DFT results

Crystal; Space group; System; Theory; Calculated VBM–CBM gap [eV]; expt.
ordered Mg0.5Hg0.5O; R-3m; +2% uniaxial strain along [1-100]; HSE06; 3.21; -
ordered Al0.25Ga0.75O; C2; -; r2SCAN+D3(BJ)-ATM; 2.88; -
sphalerite-type cadmium(II) telluride; -; +1% biaxial strain in the (111) plane; HSE06; 1.43; unstrained CdTe (sphalerite, F-43m): band gap = 1.5 eV (at Γ)
TiAl3-type TaPt3; -; -; r2SCAN+rVV10; 0.00; -